Computed values

Calculations on a single gas-phase pair of neutral Al and Sb atoms (lowest electronic state found, interaction energy divided by the bare nuclear Coulomb repulsion) with scalar-relativistic r2SCAN (remark: not checked against measurements) yield a screening function φ(1.2 Å) of 0.00597, a screening function φ(1.3 Å) of 0.00437, a screening function φ(1.4 Å) of 0.00318, a screening function φ(1.5 Å) of 0.00227, a screening function φ(1.6 Å) of 0.00155 and a screening function φ(1.8 Å) of 0.000578.
With scalar-relativistic r2SCAN, we obtain for a single gas-phase pair of neutral Pd and W atoms (lowest electronic state found, interaction energy divided by the bare nuclear Coulomb repulsion) (remark: not checked against measurements) a screening function φ(0.4 Å) of 0.0626, a screening function φ(0.45 Å) of 0.0487, a screening function φ(0.5 Å) of 0.0382, a screening function φ(0.6 Å) of 0.0246, a screening function φ(0.7 Å) of 0.0164 and a screening function φ(0.8 Å) of 0.0109.
With scalar-relativistic r2SCAN, we obtain for a single gas-phase pair of neutral Fe and Tc atoms (lowest electronic state found, interaction energy divided by the bare nuclear Coulomb repulsion) (remark: not checked against measurements) a screening function φ(0.6 Å) of 0.0368, a screening function φ(0.7 Å) of 0.0231 and a screening function φ(0.8 Å) of 0.0146.
Calculations on a single gas-phase pair of neutral Cu and Nb atoms (lowest electronic state found, interaction energy divided by the bare nuclear Coulomb repulsion) with scalar-relativistic r2SCAN (remark: not checked against measurements) yield a screening function φ(1.3 Å) of 0.00208, a screening function φ(1.4 Å) of 0.00136, a screening function φ(1.5 Å) of 0.000877, a screening function φ(1.6 Å) of 0.000538, a screening function φ(1.8 Å) of 0.000130 and a screening function φ(2 Å) of -0.000102.
Calculations on an isolated pair of neutral Mo and Os atoms (lowest electronic state found, the interaction energy over the bare nuclei's repulsion) with scalar-relativistic r2SCAN (remark: not checked against measurements; lacks spin-orbit coupling, which matters here) yield a screening function φ(1.8 Å) of -6.55e-05 and a screening function φ(2 Å) of -0.000141.
Calculations on a single gas-phase pair of neutral Co and Sb atoms (lowest electronic state found, interaction energy divided by the bare nuclear Coulomb repulsion) with scalar-relativistic r2SCAN (remark: not checked against measurements; r2SCAN's free Co atom has a configuration that isn't the lowest in CCSD(T)) yield a screening function φ(1 Å) of 0.00801, a screening function φ(1.1 Å) of 0.00551, a screening function φ(1.2 Å) of 0.00378, a screening function φ(1.3 Å) of 0.00262, a screening function φ(1.4 Å) of 0.00179 and a screening function φ(1.5 Å) of 0.00117.
With scalar-relativistic r2SCAN, we obtain for a single gas-phase pair of neutral P and Cr atoms (lowest electronic state found, interaction energy divided by the bare nuclear Coulomb repulsion) (remark: not checked against measurements) a screening function φ(0.5 Å) of 0.0735, a screening function φ(0.6 Å) of 0.0521, a screening function φ(0.7 Å) of 0.0381, a screening function φ(0.8 Å) of 0.0267, a screening function φ(0.9 Å) of 0.0180 and a screening function φ(1 Å) of 0.0123.
With scalar-relativistic r2SCAN, we obtain for a single gas-phase pair of neutral As and Rh atoms (lowest electronic state found, interaction energy divided by the bare nuclear Coulomb repulsion) (remark: not checked against measurements) a screening function φ(0.7 Å) of 0.0224, a screening function φ(0.8 Å) of 0.0157, a screening function φ(0.9 Å) of 0.0111, a screening function φ(1 Å) of 0.00772, a screening function φ(1.1 Å) of 0.00525 and a screening function φ(1.2 Å) of 0.00348.
With scalar-relativistic r2SCAN, we obtain for a single gas-phase pair of neutral Mo and Ir atoms (lowest electronic state found, interaction energy divided by the bare nuclear Coulomb repulsion) (remark: not checked against measurements; lacks spin-orbit coupling, which matters here) a screening function φ(1.1 Å) of 0.00334, a screening function φ(1.2 Å) of 0.00218, a screening function φ(1.3 Å) of 0.00138, a screening function φ(1.4 Å) of 0.000830, a screening function φ(1.5 Å) of 0.000460 and a screening function φ(1.6 Å) of 0.000213.
Calculations on an isolated pair of neutral Ta and Tl atoms (lowest electronic state found, the interaction energy over the bare nuclei's repulsion) with scalar-relativistic r2SCAN (remark: not checked against measurements; lacks spin-orbit coupling, which matters here) yield a screening function φ(2 Å) of 9.87e-05, a screening function φ(2.2 Å) of 1.71e-05, a screening function φ(2.4 Å) of -2.5e-05 and a screening function φ(2.6 Å) of -4.83e-05.
Calculations on a single gas-phase pair of neutral B and Cu atoms (lowest electronic state found, interaction energy divided by the bare nuclear Coulomb repulsion) with scalar-relativistic r2SCAN (remark: not checked against measurements) yield a screening function φ(0.35 Å) of 0.137, a screening function φ(0.4 Å) of 0.112, a screening function φ(0.45 Å) of 0.0924, a screening function φ(0.5 Å) of 0.0753, a screening function φ(0.6 Å) of 0.0486 and a screening function φ(0.7 Å) of 0.0310.
With scalar-relativistic r2SCAN, we obtain for a pair of neutral Cl atoms in vacuum (lowest electronic state found, interaction energy divided by the bare nuclear Coulomb repulsion) (remark: not checked against measurements) a screening function φ(1 Å) of 0.0185, a screening function φ(1.1 Å) of 0.0124, a screening function φ(1.2 Å) of 0.00796, a screening function φ(1.3 Å) of 0.00485, a screening function φ(1.4 Å) of 0.00268 and a screening function φ(1.5 Å) of 0.00119.